DFT results

formula & space group & case & functional & remark & result \\
\hline
Y2C3 & I-43d & +2.25% biaxial strain in the (001) plane, other dimensions held & DFT (r2SCAN) & - & DOS within ~0.4 eV of E$_F$ 0.335 states/eV per atom; ΔE vs. the undeformed cell 12.80 meV per atom; half-trace of the in-plane stress tensor (compression negative) 6.250 GPa \\
orthorhombic W$_2$TiVO$_8$ & Pmmm & +1.5% biaxial strain parallel to (001) & DFT-PBE & doubtful & DOS within ~0.4 eV of E$_F$ 0.646 states/eV per atom; ΔE vs. the undeformed cell 8.735 meV per atom; half-trace of the in-plane stress tensor (compression negative) 8.455 GPa \\
orthorhombic Ti$_2$VMoSi$_8$ & C222 & +6.75% [100]/[001] shear strain & DFT (LDA) & - & DOS within ~0.4 eV of E$_F$ 0.359 states/eV per atom; ΔE vs. the undeformed cell 26.46 meV per atom; shear stress component 9.550 GPa \\
hexagonal VMo$_3$S$_8$ & P-6m2 & - & rev-vdW-DF2 & - & DOS within ~0.4 eV of E$_F$ 0.176 states/eV per atom; spin polarization near the Fermi level -15.39 %; largest atomic spin magnetic moment 0.664 Bohr magnetons \\
monoclinic Mg$_{10}$TlAl & C2 & - & revTPSS & - & DOS within ~0.4 eV of E$_F$ 0.395 states/eV per atom \\
orthorhombic ScB$_7$N$_8$ & Pmm2 & - & r2SCAN+rVV10 & - & DOS within ~0.4 eV of E$_F$ 0.085 states/eV per atom \\
cubic Ti$_4$Co$_7$Ge$_6$ & Im-3m & - & PW91 & doubtful & DOS within ~0.4 eV of E$_F$ 0.631 states/eV per atom \\
monoclinic TaNbB$_2$ & P2$_1$/m & P21/m ordering, 40% unlike pairs & DFT-PBEsol & - & DOS within ~0.4 eV of E$_F$ 0.219 states/eV per atom; energy relative to the Amm2 ordering 1.108 meV per atom \\
monoclinic TaNbMo$_2$S$_8$ & Pm & uniaxial [010] strain of -2.4% & rVV10 & - & DOS within ~0.4 eV of E$_F$ 0.527 states/eV per atom; ΔE vs. the undeformed cell 6.552 meV per atom; uniaxial stress σ (positive in tension) -4.676 GPa \\
monoclinic MnNiO$_2$ & P2/m & - & DFT-PBE & - & DOS within ~0.4 eV of E$_F$ 0.790 states/eV per atom; largest atomic spin magnetic moment 4.217 Bohr magnetons \\
monoclinic PtCo$_7$Ge$_7$Si & Cm & -2% biaxial strain parallel to (010) & RPBE & doubtful & DOS within ~0.4 eV of E$_F$ 0.592 states/eV per atom \\
orthorhombic Ga$_6$SbBi$_5$ & Pmm2 & ε = +2.4% along [100], all other strain components zero & DFT-PBEsol & - & DOS within ~0.4 eV of E$_F$ 0.110 states/eV per atom; ΔE vs. the undeformed cell 4.098 meV per atom; uniaxial stress σ (positive in tension) 1.697 GPa \\
monoclinic Hf$_5$Ti$_3$N$_8$ & C2/m & - & MS2 & - & DOS within ~0.4 eV of E$_F$ 0.356 states/eV per atom \\
trigonal WMoN$_2$ & P3m1 & - & vdW-DF-cx & - & DOS within ~0.4 eV of E$_F$ 0.462 states/eV per atom \\
hexagonal Nb$_2$MoN$_3$ & P-6m2 & uniaxial [1-100] strain of +3% & DFT-PBEsol & - & DOS within ~0.4 eV of E$_F$ 0.375 states/eV per atom; ΔE vs. the undeformed cell 13.36 meV per atom; uniaxial stress σ (positive in tension) 13.82 GPa \\
Rh5B4 & P63/mmc & - & AM05 & - & DOS within ~0.4 eV of E$_F$ 0.329 states/eV per atom \\